Calculated properties

Calculations on the (101) facet of Nb$_4$BSi in P4/mcc, No. 124 (5.7 Å slab) with r2SCAN yield a density of states within about 0.2 eV of the Fermi energy of 0.782 states/eV per atom.
With HSE06, we obtain for Fe2Ir in Cmcm (remark: not the ground state) a density of states within about 0.2 eV of the Fermi energy of 0.440 states/eV per atom, a spin polarisation near the Fermi level of -42.74 % and a largest on-site spin moment of 3.225 μB.
With HSEsol, we obtain for the (100) facet of CrFeCo$_2$ in I-4m2, No. 119 (3.5 Å slab) a density of states within about 0.2 eV of the Fermi energy of 0.241 states/eV per atom, a spin polarisation near the Fermi level of 15.76 % and a largest on-site spin moment of 3.734 μB.
With PBEsol+SOC, we obtain for Pu in Fddd (remark: doubtful: it relaxed to a cell whose proportions differ from the given one's by over 8%) a density of states within about 0.2 eV of the Fermi energy of 1.902 states/eV per atom and an average Fermi velocity of 1.917 10⁵ m/s.